First-principles data

Crystal & Space group & System & Functional & Remark & Result \\
\hline
MgMnAl & Pmmm & - & HSE & doubtful & highest Γ-point phonon frequency of the simulation cell 347.2 cm-1 \\
tetragonal BaSrCaWO$_6$ & #82 & - & GGA-PBEsol & - & highest Γ-point phonon frequency of the simulation cell 814.0 cm-1 \\
orthorhombic Hf-Zr-Au-Al compound HfZrAu$_2$Al$_2$ & #38 & - & MACE-MPA-0 (machine-learned potential) & doubtful: it relaxed to a cell whose proportions differ from the given one's by over 8% & highest Γ-point phonon frequency of the simulation cell 330.5 cm-1; mixing energy relative to ZrAuAl and HfAuAl in the P$\bar{6}$m2 structure -4.713 meV/atom \\
tetragonal molybdenum trioxide (MoO$_3$) & #113 & - & PBE0 & - & highest Γ-point phonon frequency of the simulation cell 1055 cm-1 \\
monoclinic NaLi$_2$I$_3$Br$_6$ & #12 & - & AM05 & - & highest Γ-point phonon frequency of the simulation cell 238.3 cm-1; mixing energy relative to NaIBr$_2$ and LiIBr$_2$ in the R$\bar{3}$m structure 0.263 meV/atom \\
RbSnInBr2Cl4 & C2 & - & HISS & - & highest Γ-point phonon frequency of the simulation cell 245.8 cm-1 \\
rhombohedral Sn$_3$SiGe & #160 & - & GGA-PBEsol & - & highest Γ-point phonon frequency of the simulation cell 351.7 cm-1; mixing energy relative to Sn$_3$Ge$_2$ and Sn$_3$Si$_2$ in the R3m structure 2.894 meV/atom \\
monoclinic Lu$_4$TeS$_5$ & #6 & - & HSE & - & highest Γ-point phonon frequency of the simulation cell 317.9 cm-1; mixing energy relative to Lu$_2$Te$_3$ and Lu$_2$S$_3$ in the P21/m structure 21.03 meV/atom \\
monoclinic Rb$_2$PdCdHgCl$_8$ & #8 & - & GGA-PBEsol & - & highest Γ-point phonon frequency of the simulation cell 341.5 cm-1 \\
In4BP3Sb2 & Cm & - & r²SCAN & - & highest Γ-point phonon frequency of the simulation cell 647.5 cm-1 \\
tetragonal Ga$_2$Te$_2$Se & #109 & - & PET-OMat-S (machine-learned potential) & - & highest Γ-point phonon frequency of the simulation cell 264.0 cm-1 \\
monoclinic lanthanum monogermanide (LaGe) & #11 & - & SevenNet-l3i5 (machine-learned potential) & - & highest Γ-point phonon frequency of the simulation cell 148.1 cm-1 \\
orthorhombic Rh-Ni-Mg-In compound RhNiMgIn & #47 & - & MACE-MPA-0 (machine-learned potential) & - & highest Γ-point phonon frequency of the simulation cell 292.9 cm-1 \\
monoclinic NbVS$_5$ (niobium vanadium sulfide) & #11 & - & r2SCAN+D3(BJ) & - & highest Γ-point phonon frequency of the simulation cell 532.4 cm-1; mixing energy relative to V$_2$S$_5$ and Nb$_2$S$_5$ in the P21/m structure 18.29 meV/atom \\
orthorhombic MgZn$_2$O$_3$ (magnesium zinc oxide) & #71 & - & GGA-PBEsol & - & highest Γ-point phonon frequency of the simulation cell 568.2 cm-1 \\
monoclinic Sr$_2$WO$_5$ (strontium tungsten oxide) & #15 & -1.2% biaxial strain in the (001) plane & HSE & - & highest Γ-point phonon frequency of the simulation cell 902.3 cm-1; E(ε) − E(0) 1.915 meV/atom; average in-plane stress (tensile positive) -1.838 GPa \\
rhombohedral Y$_2$CO & #166 & - & r²SCAN & - & highest Γ-point phonon frequency of the simulation cell 575.0 cm-1 \\
Al2In2SnO8 & C2/m & - & r²SCAN & - & highest Γ-point phonon frequency of the simulation cell 850.4 cm-1; mixing energy relative to In$_4$SnO$_8$ and Al$_4$SnO$_8$ in the C2/m structure -34.60 meV/atom \\
trigonal Li$_2$BaCaSb$_2$ (lithium barium calcium antimonide) & #164 & - & r²SCAN & - & highest Γ-point phonon frequency of the simulation cell 376.8 cm-1 \\
Cs2KMoBr3F3 & Fmm2 & - & HSEsol & - & highest Γ-point phonon frequency of the simulation cell 489.6 cm-1; maximum local spin moment 1.872 μB \\
orthorhombic KBeBr$_3$ (potassium beryllium bromide) & #36 & - & HSE & - & highest Γ-point phonon frequency of the simulation cell 542.0 cm-1 \\
tetragonal Cs$_2$NaInBr$_2$Cl$_4$ & #139 & - & r2SCAN+D3(BJ) & - & highest Γ-point phonon frequency of the simulation cell 267.6 cm-1 \\
monoclinic Fr$_2$AgAuS$_2$ (francium silver gold sulfide) & #12 & - & r²SCAN & - & highest Γ-point phonon frequency of the simulation cell 325.1 cm-1; mixing energy relative to FrAgS and FrAuS in the Cmcm structure -1.334 meV/atom \\
tetragonal Mn-In compound MnIn$_2$ & #123 & - & PET-OMat-S (machine-learned potential) & - & highest Γ-point phonon frequency of the simulation cell 258.2 cm-1 \\